monoclinic hafnium dioxide, N in an interstitial position, with the pure elements as reservoirs; HSE06 (remark: a lower state may be missing; the guest may have taken a host atom's site; not checked against measurements); defect formation energy at the valence band maximum (q = -3): 14.53 eV
zinc-blende aluminium phosphide, W dopant on an Al site, in the growth that favours it most, with chemical potentials relative to the elements of -0.43 eV for W and -1.08 eV for Al; r²SCAN with HSE06 band edges (remark: not checked against measurements); defect formation energy at the valence band maximum (q = +2): 1.35 eV; defect formation energy at the valence band maximum (q = +1): 1.52 eV; defect formation energy at the valence band maximum (q = 0): 3.30 eV; defect formation energy at the valence band maximum (q = -1): 5.51 eV; defect formation energy at the valence band maximum (q = -2): 8.51 eV; formation energy (E_F = E_g/2): 2.66 eV
LiNbO3-type lithium tantalate, Mo in an interstitial position, in the growth that favours it most, with chemical potentials relative to the elements of 0 eV for Mo; r²SCAN with HSE06 band edges (remark: a lower state may be missing; an unsure finite-size correction; the guest may have taken a host atom's site; not checked against measurements); defect formation energy at the valence band maximum (q = +6): -17.06 eV; defect formation energy at the valence band maximum (q = +5): -14.66 eV; defect formation energy at the valence band maximum (q = +4): -11.93 eV; formation energy (E_F = E_g/2): -1.07 eV
cuprite (dicopper oxide), Zn in an interstitial position, with the pure elements as reservoirs; HSE06 (remark: a lower state may be missing; the guest may have taken a host atom's site; not checked against measurements); defect formation energy at the valence band maximum (q = +2): 1.11 eV